Computed values

When MnIrGe2 (manganese iridium germanide) (P21) is calculated with r²SCAN, the DOS(E_F) (with SOC) is 0.42 per eV per atom.

We ran r²SCAN on HfFe4Si2 (Pnnm) and found that its bulk modulus K is 165 GPa.

We ran r²SCAN on Mg2Ta2FeCoIr2 (P-4m2) and found that its DOS(E_F) (with SOC) is 0.41 per eV per atom and its cohesive energy E_c including the spin-orbit interaction is 5.44 eV/atom.

We ran r²SCAN on NaNb3Cl8 (sodium niobium chloride) (R-3m) and found that its modulus of rigidity (G) is 14.9 GPa, its modulus of elasticity is 37.4 GPa, its Poisson coefficient is 0.26, its D_calc is 3.44 g/cc, its bulk modulus (K) is 21.0 GPa and its universal anisotropy is 3.4.

We ran r²SCAN on Ca2PtCu4Ge3 (calcium platinum copper germanide) (P-4m2) and found that its partial DOS of Ca 3d states at E_F per eV and Ca atom is 0.26, its partial DOS of Pt 5d states at E_F per eV and Pt atom is 0.36, its partial DOS of Cu 3d states at E_F per eV and Cu atom is 0.14, its partial DOS of Ge 4s states at E_F per eV and Ge atom is 0.034 and its partial DOS of Ge 4p states at E_F per eV and Ge atom is 0.56.

When Ba2(CN2)Cl2 (C2/m) is calculated with r2SCAN+rVV10 shifted to the HSE06 gap, the direct-transition absorption onset at α = 1 × 10⁴ cm⁻¹ is 5.39 eV, the calculated absorption edge offset above E_g is 0.19 eV, the direct-transition absorption onset at α = 10 × 10⁴ cm⁻¹ is 5.53 eV, the optical absorption coefficient for vertical transitions at a wavelength of 589 nm is 0.00 per μm and the ideal solar conversion efficiency of a 0.5 micron thick PV cell without phonon-assisted absorption is 0.0 %.

We ran HSE on Rb2Zn2Te2S (C2/m) and found that its calculated bandgap is 2.41 eV.

We ran r2SCAN+U on Mn13Cr3O32 (C2/m) and found that its ΔE_hull is 106 meV atom⁻¹ and its D_calc is 4.33 g/cc.

We ran r2SCAN+rVV10 shifted to the HSE06 gap on K3CuTe2 (potassium copper telluride) (R-3c) and found that its real part of the refractive index at 589 nm with the electric field perpendicular to c is 1.98 and its refractive index for 589 nm light polarised parallel to the c-axis is 2.30.

When RbInGa2Cl8 (rubidium indium gallium chloride) (P-3) is calculated with r2SCAN+rVV10, the electron effective mass m* is 0.58 m₀.

When EuNiAl4Si2 (europium nickel aluminum silicide) (P4/mmm) is calculated with r²SCAN, the ħω_p (intraband, unscreened) is 3.48 eV, the lowest unscreened intraband plasma energy over electric-field directions is 3.09 eV, the first (lowest) plasmon energy is 15.70 eV, the α_s (opaque sample) is 46 %, the daylight transmittance of a 10 nm film is 19 % and the hyperbolic bandwidth is 0.00 eV.

When the W-Mn-Al compound WMn4Al3 (P4/mmm) is calculated with r²SCAN, the N(E_F) is 0.32 per eV per atom.

We ran r²SCAN on CrRuAs (P-62m) and found that its mean net atomic charge of Cr from Bader analysis is 0.98 e, its mean net atomic charge of Ru from Bader analysis is -0.36 e and its mean net atomic charge of As from Bader analysis is -0.62 e.

When the Hf-Mn-In compound Hf6MnIn2 (P-62m) is calculated with r²SCAN, the Bader volume averaged over Hf sites is 18.8 Å^3, the Bader volume averaged over Mn sites is 21.3 Å^3 and the Bader volume averaged over In sites is 27.9 Å^3.

When PbZnNiO4 (lead zinc nickel oxide) (Imma) is calculated with r2SCAN+U, the Zn–O nearest-neighbor distance is 1.99 Å, the Ni–O nearest-neighbor distance is 2.08 Å and the Pb–O nearest-neighbor distance is 2.13 Å.

We ran r²SCAN on Ba7In13 (P-3m1) and found that its N(E_F) is 0.48 per eV per atom.

When Mo5B2As (I4/mcm) is calculated with r²SCAN, the ħω_p (intraband, unscreened) is 4.76 eV, the LSPR quality factor −ε′/ε″ (λ = 633 nm) is 0.64, the α_s (opaque sample) is 31 %, the daylight transmittance of a 10 nm film is 25 %, the hyperbolic bandwidth is 0.00 eV and the interband ε_2 averaged over 800–2500 nm is 68.

When Ag2Te2S (C2/m) is calculated with r2SCAN+rVV10, the elastic tensor component C44 is 7.0 GPa, the elastic tensor component C55 is 17.7 GPa, the elastic tensor component C66 is 4.3 GPa, the elastic tensor component C15 is 3.3 GPa, the elastic tensor component C25 is -4.8 GPa and the elastic tensor component C35 is 8.9 GPa.

We ran r²SCAN on G-phase Zr6Co7Al16 and found that its mean net atomic charge of Zr from Bader analysis is 1.18 e, its mean net atomic charge of Co from Bader analysis is -3.32 e and its mean net atomic charge of Al from Bader analysis is 1.01 e.

When the Sr-Pt-Zn-Ga compound SrPtZn2Ga (Imm2) is calculated with r²SCAN, the L* is 83, the CIELAB red-green coordinate a* is 2, the b* value is 5 and the C*_ab is 6.

We ran r²SCAN on Mg2Au3Al2 (C2/m) and found that its atomic volume is 18.1 Å³/atom.

When CuAuSeS3 (P21/m) is calculated with r2SCAN shifted to the HSE06 gap, the calculated absorption edge offset above E_g is 0.65 eV, the direct-transition absorption onset at α = 10 × 10⁴ cm⁻¹ is 1.78 eV, the optical absorption coefficient for vertical transitions at a wavelength of 589 nm is 29 per μm and the ideal solar conversion efficiency of a 0.5 micron thick PV cell without phonon-assisted absorption is 15.1 %.

We ran r2SCAN+U on Cu3MnV4O14 (copper manganese vanadium oxide) (P1) and found that its atomic volume is 13.5 Å³/atom.

When the Sr-La-Pd compound SrLaPd2 (P21/m) is calculated with r²SCAN, the elastic tensor component C44 is 23.9 GPa, the elastic tensor component C55 is 19.5 GPa, the elastic tensor component C66 is 28.5 GPa, the elastic tensor component C15 is -0.5 GPa, the elastic tensor component C25 is -0.1 GPa and the elastic tensor component C35 is -2.3 GPa.